Calculated properties

| compound | space group | method | result |
|---|---|---|---|
| Au4Mg3Mn | #123 | r2SCAN meta-GGA | Mn 3d orbital occupancy per atom 5.5; occupied Mn 3d band center relative to the Fermi level -3.51 eV; Au 5d orbital occupancy per atom 9.8; occupied Au 5d band center relative to the Fermi level -5.10 eV |
| MnPaS2Se | #11 | r2SCAN meta-GGA | Mn 3d orbital occupancy per atom 5.3; centroid of the occupied Mn 3d PDOS (E_VBM = 0) -3.71 eV; Pa 6d orbital occupancy per atom 2.5; Pa 5f orbital occupancy per atom 1.7; centroid of the occupied Pa 5f PDOS (E_VBM = 0) -1.60 eV; Se 4p orbital occupancy per atom 4.6 |